Q: What does transition-state theory on HSE06-D3(BJ)//r2SCAN+rVV10 give for the reaction O-Mn(EtCp)* + H2O → O-Mn(OH)* + EtCpH (co-reactant's ligand exchange; following O-H* + Mn(EtCp)2 → O-Mn(EtCp)* + EtCpH; the grafted Mn is bonded to one O and one OH of the surface) on hydroxylated α-cristobalite SiO2(101) with 4.9 single silanols per nm² (1.63 nm² slab cell) (remark: r2SCAN+rVV10 missed its lab check on barriers; the products lie above the transition state)?
A: The log10 r (r in s⁻¹ per free site), from the gas phase at 1 Torr and 100 °C is 2.7, the log10 r (r in s⁻¹ per free site), from the gas phase at 1 Torr and 200 °C is 2.5, the log10 r (r in s⁻¹ per free site), from the gas phase at 1 Torr and 300 °C is 2.4, the log10 r (r in s⁻¹ per free site), from the gas phase at 1 Torr and 400 °C is 2.3, the log10[k(100 °C)/s⁻¹], starting from the adsorbed state is 4.4 and the log10[k(200 °C)/s⁻¹], starting from the adsorbed state is 6.0.

Task: estimate the transition-state theory on HSE06-D3(BJ)//r2SCAN+rVV10 result for the etch step (*Ge)3GeF + MeOH(g) → (*Ge)3Ge(OCH3) + HF(g) (MeOH replacing F) on Ge(111) covered by 1 ML F (one per top Ge atom) (lateral cell area of 1.25 nm²) (remark: r2SCAN+rVV10 missed its lab check on barriers).
Answer: log10 r (r in s⁻¹ per free site) from the gas phase at 1 Torr, 25 °C 1.1, log10 r (r in s⁻¹ per free site) from the gas phase at 1 Torr, 250 °C 0.9, log10 r (r in s⁻¹ per free site) from the gas phase at 1 Torr, 600 °C 1.0, log10 of the kinetic constant in s⁻¹ for the adsorbed molecule passing over the barrier at 25 °C 4.9, log10 of the kinetic constant in s⁻¹ for the adsorbed molecule passing over the barrier at 250 °C 8.1 and log10 of the kinetic constant in s⁻¹ for the adsorbed molecule passing over the barrier at 600 °C 9.9